Computed values

crystal  symmetry  system  method  remark  result
Fe2PtPdNi2 (101)  P4/mmm, no. 123  10.2-Å-thick slab  GGA-PBEsol  -  magnetic moment 1.30 μB/atom
CuGeO3 (010)  P21/c, no. 14  6.8-Å-thick slab  GGA-PBEsol  -  electron affinity (EA) 6.28 eV
8H-ZnS  -  I(S) (site 4 of 4), 3.12% I-doped  r2SCAN+D3(BJ)  doubtful: the moment doesn't fit the electron count, so bands are partly filled on this k-mesh  total spin magnetic moment of the cell 0.778 μB; largest local spin magnetic moment μ_spin 0.051 μB
Hf5Zr3N8O4  Imm2  -  GGA-PBEsol  doubtful: it relaxed to a cell whose proportions differ from the given one's by over 8%  static dielectric constant κ 13.7
Hf2CN4  P-3m1  (11-20) surface, 3.5 Å film  HISS+SOC  -  electron affinity (EA) 2.66 eV
MoSi2-type OsAl2 (001)  -  12.4-Å-thick slab  mTASK  -  vacuum work function 2.33 eV
WAl5  P6322  Li substituting for W, 1 in 8  rev-vdW-DF2  -  N(E) within ~0.4 eV of EF 0.243 states/eV per atom
Ge2SeTe  R3m, no. 160  isolated sheet, 3-layer stack  vdW-DF-cx  doubtful  vacuum work function 3.51 eV
Fe3Pt2Ni5  P2/m, no. 10  -  EAM (force field)  -  compression modulus 163 GPa
RuCo7Si8  R3, no. 146  -  r²SCAN  -  unit-cell edge length a 6.266 angstrom; c lattice constant 15.37 angstrom
Hf3Ni2Zn9 (010)  Immm, no. 71  9.1-Å-thick slab  PET-OMat-S (machine-learned potential)  -  surface formation energy 1.35 J/m2
PtSe2  R-3m, no. 166  Bi(Pt), 1 out of 8  r2SCAN+rVV10  -  unit-cell edge length a 3.738 angstrom; c lattice constant 33.59 angstrom; mean dopant–neighbour distance over the 6 closest atoms 2.798 angstrom; relative variation of the volume per atom 2.738 %
B1 ScS  -  W(Sc), 1 out of 16  LDA  -  N(E) within ~0.4 eV of EF 0.550 states/eV per atom
MgCd2SSe2 (010)  Cmc21, no. 36  10.9-Å-thick slab  HISS  -  electron affinity (EA) 3.82 eV
L12 Pt3Ag  Pm-3m  Sr substituting for Ag, 1 in 8  HSE  -  energy of substitution -0.92 eV
TaMoSi2C4 (11-20)  P3m1, no. 156  4.7-Å-thick slab  HSE  -  calculated energy band gap 0.00 eV
Zn7SSe6  Imm2  neutral Zn vacancy (site 2 of 4), 28-atom cell, from the pure elements  SOGGA  -  formation enthalpy 3.27 eV
Co2Pt2NiAl (110)  P4mm, no. 99  7.6-Å-thick slab  HSE  doubtful  spin polarization near EF -21.64 %
Mg3Ga  R-3m, no. 166  Ge(Ga) (site 1 of 2), 1 out of 8  r²SCAN  -  unit-cell edge length a 6.097 angstrom; c lattice constant 29.81 angstrom; mean dopant–neighbour distance over the 12 closest atoms 3.039 angstrom; relative variation of the volume per atom -0.228 %
Y3PtZn3Si2  P-62m, no. 189  -  GGA-PBEsol  -  formation energy from the elements -0.80 eV/atom
zinc blende BP (110)  -  14.4-Å-thick slab  GGA-PBEsol  -  surface formation energy 2.21 J/m2
Ta4ZnGaC2  P-6m2, no. 187  Cd(Ga), 1 out of 4  GGA-PBEsol  -  energy of substitution 0.88 eV
Mg3IrCu  Cmcm  (110) surface, 8.6 Å film  HSE  -  vacuum work function 3.46 eV
Sn4S6SeTe  R3m, no. 160  neutral Te(i), 24-atom simulation cell, with respect to the elemental phases  GGA-PBEsol  doubtful  formation enthalpy 0.98 eV